DFT (r2SCAN) run on orthorhombic WO₃ [Pbcn], (010) face, O termination above WO finished: filled surface states above valence top = 0.38 eV, empty surface states below conduction bottom = 0.22 eV, tensile surface stress averaged over directions = -0.7 N/m
r2SCAN with HSE06 band edges run on double perovskite Ba₂YSbO₆, Mg at the Y position finished: emission width at 300 K (electron capture at charge 0) = 0.62 eV
DFT (r2SCAN) run on Ti₂Pt₂AlSb [I4̄2d], (112) face, AlSb termination above Pt finished: work function = 4.78 eV
r2SCAN+rVV10 with HSE06 band edges run on chalcopyrite MgSnAs2 [I-42d], Al on Sn's site, in the growth that favours it most finished: formation energy with Fermi level at valence band top (charge 0) = 1.12 eV, formation energy with Fermi level at valence band top (charge -1) = 1.15 eV
DFT (r2SCAN) run on Nb2O2F3 [C2/c], (110) surface, ending in F over F, Nb and O finished: tensile surface stress averaged over directions = 0.5 N/m
r2SCAN+rVV10 with HSE06 band edges run on GaS [R-3m], S vacancy, in the growth that favours it most finished: formation energy with Fermi level in mid gap = 1.64 eV
r2SCAN with HSE06 band edges run on NaCdAs [Pnma], Li on Cd's site, in the growth that favours it most finished: formation energy with Fermi level at valence band top (charge 0) = 0.15 eV, formation energy with Fermi level at valence band top (charge -1) = 0.17 eV
PBE0 run on ZnO, zinc divacancy (V_Zn–V_Zn) (remark: v_Zn–v_Zn(-4) may not be converged) finished: transition level above valence band (-3/-4) = 2.85 eV
DFT (r2SCAN) run on SrBi2Ta2O9 [I4/mmm], (101) surface, ending in half a plane of O over Sr, from the bulk band edges finished: ionization energy = 4.92 eV
DFT (r2SCAN) run on Cu₅SnO₄(BO₃)₂ [P2₁/c], Cu–Sn exchange defect, charge: 0 finished: energy to exchange two nearby atoms = 0.89 eV
DFT (r2SCAN) run on Ba2Ir3O10 [C2/m], (100) surface, ending in half a plane of O over O finished: work function = 4.67 eV
DFT (r2SCAN) run on TbZnSn [P63/mmc], (10-10) surface, ending in half a plane of Tb over ZnSn finished: outer atoms move out from slab middle (Tb) = -0.36 Å